With r2SCAN, we obtain for N at an interstitial site in IrAl in #221 (lowest-energy site without ZPE, N coordinated by 4 Al and 2 Ir) (remark: the real crystal is probably full of vacancies, unlike this ideal one; rough, from a coarse k-mesh) a V_rel of 10.9 Å^3. Calculations on the reaction CH2FCH=CH2(g) → CH2FCCH2(g) + H(g) (parent molecule: 3-fluoropropene) with PBE0-D3(BJ)//ωB97X-D3(BJ) (remark: not checked against measurements) yield a bond dissociation energy (BDE) at 0 K of 4.47 eV. With PBEsol, we obtain for HfO2 (Pca2₁) doped with Ce at 6.25% of the cation sublattice (coherently strained (111) film, 0% biaxial, disorder represented by one Hf30Ce2O64 quasirandom cell, single ferroelectric domain, 1-axis long, 3-axis parallel to the fluorite-referenced polarization) (remark: not checked against measurements) an elastic stiffness constant C11 of 376 GPa, an elastic stiffness constant C22 of 391 GPa, an elastic stiffness constant C33 of 381 GPa, an elastic stiffness constant C23 of 133 GPa, an elastic stiffness constant C13 of 119 GPa and an elastic stiffness constant C12 of 151 GPa. With RPBE, we obtain for a substitutional Ru atom in fcc Ni (remark: this method missed its lab check) a change in defect formation energy at -1.5% volumetric strain under hydrostatic deformation of 66 meV, a change in defect formation energy at +1.5% volumetric strain under hydrostatic deformation of -61 meV, a formation energy relative to the unstrained crystal at -2% biaxial strain in the (111) plane of 143 meV, a formation energy relative to the unstrained crystal at +2% biaxial strain in the (111) plane of -101 meV, a ΔEf at -1% strain under uniaxial stress along [100] of 13 meV and a ΔEf at +1% strain under uniaxial stress along [100] of -11 meV. Calculations on the open step along [11-2] on the (111) surface of NiSi2 (fluorite structure, unreconstructed, terrace ending in a whole Si-Ni-Si layer, one layer high, from the vicinal (132) surface with terraces 7.6 Å wide, third lowest-energy edge termination in PBEsol at midway chemical potentials, whose least coordinated atom is Ni with 4 neighbours, with 1 fewer Si atom per period than the crystal and its terraces would have) with LDA on rescaled PBEsol geometries (remark: the same calculation in r2SCAN+rVV10 missed its lab check) yield an E_step per period (μ halfway between the pure-element limits) of 1487 meV, a ledge energy per unit length at the centre of the chemical potential window set by the pure elements of 226.4 meV/Å, a formation energy per step period at the chemical potential of elemental nickel of 1142 meV and a formation energy per step period at the chemical potential of elemental silicon of 1832 meV. With B2GP-PLYP-D3(BJ)//ωB97X-D3(BJ), we obtain for the gas-phase dissociative electron attachment e⁻ + Hf(NEt2)3 → Hf(NEt2)2 + NEt2⁻ (remark: not checked against measurements) a 0 K thermochemical limit for the reaction of 3.30 eV. With RPBE//rev-vdW-DF2, we obtain for the elementary step SiFI2* → SiI2* + F* on the Si-terminated (011) surface of PtSi (axes b < a < c) (remark: not checked against measurements) a reaction energy E_rxn, non-interacting separate adsorbates of -0.16 eV. Calculations on the reaction La-O + H2O → La-OH + H-O of one molecule with one La-O bond in La2Si2O7 in the amorphous state (one bond selected for low ETS, r = 2.16 Å, CN(attacked La) = 6 O, CN(leaving O) = 3 La, θ(La–O–La) = 127° and 138° relative to the bond) with transition-state theory on r²SCAN+rVV10 (remark: not checked against measurements; a learned potential made the glass; other bonds change too; the search is unsure in glasses with a metal; the attacked bond doesn't fully break; a higher saddle may lie on the way; no tunnelling or back reaction) yield a common logarithm of the rate constant in s⁻¹ at T = 400 °C, given a molecule neighboring the bond of 9.4, a log10 of the reaction rate per bond in s⁻¹ at 400 °C, in equilibrium with the gas at 1 bar of 9.4, a common logarithm of the rate constant in s⁻¹ at T = 900 °C, given a molecule neighboring the bond of 11.1 and a log10 of the reaction rate per bond in s⁻¹ at 900 °C, in equilibrium with the gas at 1 bar of 8.5.